- an O vacancy near the interface of Al2O3 on GaN(0001), 0.8 Å into the amorphous Al2O3 from interface 1, the Ga face, (0001), of GaN against Al2O3: HISS (remark: one site in one model; a lower structure may be missing; the same calculation in HSE06 missed its lab check) transition level above valence band of GaN (+2/0) 2.47 eV
- Ga dangling bond (backed by three N) with added H near the interface of SiO2 on the polar faces of GaN, 0.7 Å deep in GaN, interface 1, Ga-face (0001) GaN/SiO<sub>2</sub>: HISS (remark: one site in one model; a lower structure may be missing; the passivant doesn't stay bonded at the defect; the defect moves or rebonds away from this site; its depth differs with its charge; the same calculation in HSE06 missed its lab check) transition level above valence band of GaN (+2/0) 1.98 eV